DFT results

When a Ga atom (bonded to 4 O at 1.82 to 1.90 Å) in amorphous In-Ga-Zn-O (In:Ga:Zn = 2:3:1) (non-defective cell, melt-quench realization 3) is calculated with r²SCAN with semicore states (remark: such values missed their lab check; a learned potential made the glass; the sign means little, as η is near 1), the ⁷¹Ga C_Q is 14.2 MHz.
When a Ga atom (bonded to 4 O; 3.96 Å from the defect) at interstitial H (charge +1; as a hydroxyl; nearest metals Zn at 2.4 Å, In at 2.5 Å, Zn at 2.6 Å, Ga at 2.8 Å and Zn at 3.5 Å) in amorphous In-Ga-Zn-O (In:Ga:Zn = 1:3:2) is calculated with HSE06 on r²SCAN geometries (remark: such values missed their lab check; a learned potential made the glass), the ⁷¹Ga C_Q is 16.5 MHz.
We ran LAK on r²SCAN geometries on a Ga atom (bonded to 5 O; to 6 O without the defect; 3.57 Å from the defect) at interstitial H (charge -1; as H on metal; nearest metals In at 1.8 Å, In at 2.2 Å, In at 2.8 Å, Ga at 3.6 Å and In at 3.6 Å) in amorphous In-Ga-Zn-O (In:Ga:Zn = 3:1:1) (remark: such values missed their lab check; a learned potential made the glass; the structure isn't a minimum in HSE06; usually not the lowest form at this charge; includes a lasting rearrangement of the glass) and found that its ⁷¹Ga C_Q is -19.8 MHz.
When a Ga atom (bonded to 4 O; 3.82 Å from the defect) at interstitial H (charge +1; as a hydroxyl; nearest metals Zn at 2.4 Å, Zn at 2.5 Å, Ga at 2.6 Å, Zn at 2.7 Å and Ga at 3.0 Å) in amorphous Ga-Zn oxide (Ga:Zn = 2:1) is calculated with HSE06 on r²SCAN geometries (remark: such values missed their lab check; a learned potential made the glass; includes a lasting rearrangement of the glass), the ⁷¹Ga C_Q is -13.4 MHz.
We ran LAK on r²SCAN geometries on a Ga atom (bonded to 5 O; 3.98 Å from the defect) at an O vacancy (charge +2; the missing O was bonded to 2 Ga and 1 Zn; nearest metals Zn at 2.2 Å, Ga at 2.4 Å, Ga at 2.9 Å, Zn at 3.3 Å and Ga at 3.3 Å) in a-Ga-Zn-O (cation ratio Ga:Zn = 5:1) (remark: such values missed their lab check; a learned potential made the glass; includes a lasting rearrangement of the glass) and found that its ⁷¹Ga C_Q is 7.4 MHz.
We ran r²SCAN with semicore states on a Ga atom (bonded to 4 O at 1.84 to 1.91 Å) (the lower in coupling of 2 such) in amorphous Ga-Zn oxide (Ga:Zn = 1:1) (defect-free, quenched sample 8) (remark: such values missed their lab check; a learned potential made the glass) and found that its ⁷¹Ga C_Q is -23.7 MHz.
When a Ga atom (bonded to 4 O; 3.70 Å from the defect) at an O vacancy holding one H (charge +1; as H on metal; the missing O was bonded to 3 Ga; nearest metals Ga at 1.7 Å, Ga at 2.0 Å, Ga at 2.3 Å, Ga at 3.3 Å and In at 3.5 Å) in a-In-Ga-O (cation ratio In:Ga = 1:1) is calculated with LAK on r²SCAN geometries (remark: such values missed their lab check; a learned potential made the glass), the ⁷¹Ga C_Q is 16.3 MHz.
We ran r²SCAN with semicore states on a Ga atom (bonded to 4 O at 1.82 to 1.86 Å) in amorphous In-Ga oxide (In:Ga = 1:2) (defect-free, quenched sample 7) (remark: such values missed their lab check; a learned potential made the glass) and found that its ⁷¹Ga C_Q is 13.4 MHz.
When a Ga atom (bonded to 4 O; 3.62 Å from the defect) at an O vacancy (charge +2; the missing O was bonded to 3 Ga; nearest metals Ga at 2.0 Å, Ga at 2.0 Å, Ga at 2.3 Å, Ga at 2.8 Å and Ga at 3.0 Å) in a-In-Ga-O (cation ratio In:Ga = 1:5) is calculated with HSE06 on r²SCAN geometries (remark: such values missed their lab check; a learned potential made the glass), the ⁷¹Ga C_Q is 18.3 MHz.
When a Ga atom (bonded to 4 O; 2.67 Å from the defect) at an O vacancy (charge 0; the missing O was bonded to 2 Ga; nearest metals Ga at 1.4 Å, Ga at 1.6 Å, Ga at 2.7 Å, Ga at 3.6 Å and Ga at 3.6 Å) in amorphous Ga2O3 (a-Ga2O3) is calculated with LAK on r²SCAN geometries (remark: such values missed their lab check; a learned potential made the glass; the sign means little, as η is near 1), the ⁷¹Ga C_Q is -20.9 MHz.
We ran DFT (r2SCAN) on a Ga atom (bonded to 4 O; 2.80 Å from the defect) at an O vacancy holding one H (charge -1; as H on metal; the missing O was bonded to 1 In, 2 Ga and 1 Zn; nearest metals Ga at 1.5 Å, Zn at 1.7 Å, In at 2.4 Å, Ga at 2.5 Å and Ga at 2.9 Å) in amorphous InGaZnO4 (remark: such values missed their lab check; a learned potential made the glass; it may ionize in a larger cell; metals trap two of the electrons, and in HSE06 such forms are almost never as stable as charge +1) and found that its ⁷¹Ga C_Q is -13.2 MHz and its asymmetry ηQ of the quadrupole coupling tensor is 0.78.
We ran HSE06 on r²SCAN geometries on a Ga atom (bonded to 4 O and 1 H; to 4 O without the defect; 1.84 Å from the defect) at an O vacancy holding one H (charge -1; as H on metal; the missing O was bonded to 1 Ga and 3 Zn; nearest metals Ga at 1.6 Å, Zn at 1.8 Å, Zn at 2.1 Å, Zn at 2.7 Å and Ga at 3.2 Å) in a-Ga-Zn-O (cation ratio Ga:Zn = 1:5) (remark: such values missed their lab check; a learned potential made the glass; metals trap two of the electrons, and in HSE06 such forms are almost never as stable as charge +1) and found that its ⁷¹Ga C_Q is -6.4 MHz.
We ran HSE06 on r²SCAN geometries on a Ga atom (bonded to 4 O; 2.67 Å from the defect) at an O vacancy with one H 3.5 Å away (charge -1; as H on metal; the missing O was bonded to 2 In and 1 Zn; the metals nearest to the vacant site are In at 1.6 Å, Zn at 1.7 Å, Zn at 1.8 Å, In at 3.6 Å and Zn at 4.0 Å) in amorphous In-Ga-Zn oxide (In:Ga:Zn = 2:1:2) (remark: such values missed their lab check; a learned potential made the glass; metals trap two of the electrons, and in HSE06 such forms are almost never as stable as charge +1) and found that its ⁷¹Ga C_Q is 15.7 MHz.
When a Ga atom (bonded to 4 O at 1.79 to 1.93 Å) in amorphous In-Ga-Zn-O (In:Ga:Zn = 3:2:1) (non-defective cell, melt-quench realization 6) is calculated with LAK on r²SCAN geometries (remark: such values missed their lab check; a learned potential made the glass), the ⁷¹Ga C_Q is 20.9 MHz.
We ran LAK on r²SCAN geometries on a Ga atom (bonded to 4 O; 3.61 Å from the defect) at interstitial H (charge +1; as a hydroxyl; nearest metals Ga at 2.4 Å, Ga at 2.5 Å, Zn at 2.9 Å, In at 3.1 Å and Ga at 3.2 Å) in amorphous In-Ga-Zn-O (In:Ga:Zn = 1:2:1) (remark: such values missed their lab check; a learned potential made the glass) and found that its ⁷¹Ga C_Q is -7.2 MHz.
When a Ga atom (bonded to 5 O at 1.87 to 2.02 Å) in a-In-Ga-O (cation ratio In:Ga = 3:1) (non-defective cell, melt-quench realization 6) is calculated with r²SCAN with semicore states (remark: such values missed their lab check; a learned potential made the glass), the ⁷¹Ga C_Q is -15.5 MHz.
We ran DFT (r2SCAN) on a Ga atom (bonded to 4 O; 2.52 Å from the defect) at interstitial H (charge -1; as a hydroxyl; nearest metals Zn at 2.4 Å, Zn at 2.4 Å, Ga at 2.5 Å, Zn at 2.9 Å and Zn at 3.1 Å) in amorphous Ga-Zn oxide (Ga:Zn = 1:2) (remark: such values missed their lab check; a learned potential made the glass; metals trap two of the electrons, and in HSE06 such forms are almost never as stable as charge +1; includes a lasting rearrangement of the glass) and found that its ⁷¹Ga C_Q is -11.0 MHz and its asymmetry ηQ of the quadrupole coupling tensor is 0.21.
When a Ga atom (bonded to 5 O at 1.86 to 2.18 Å) in a-In-Ga-O (cation ratio In:Ga = 2:1) (non-defective cell, melt-quench realization 3) is calculated with r²SCAN with semicore states (remark: such values missed their lab check; a learned potential made the glass), the ⁷¹Ga C_Q is 16.2 MHz.
We ran DFT (r2SCAN) on a Ga atom (bonded to 4 O; 3.36 Å from the defect) at an O vacancy holding two H (charge +2; as one H on metal and a hydroxyl; the missing O was bonded to 2 Ga and 1 Zn; nearest metals Ga at 1.8 Å, Ga at 1.9 Å, Zn at 2.6 Å, Zn at 3.2 Å and Ga at 3.4 Å) in amorphous In-Ga-Zn-O (In:Ga:Zn = 1:3:6) (remark: such values missed their lab check; a learned potential made the glass) and found that its ⁷¹Ga C_Q is 10.9 MHz and its asymmetry ηQ of the quadrupole coupling tensor is 0.22.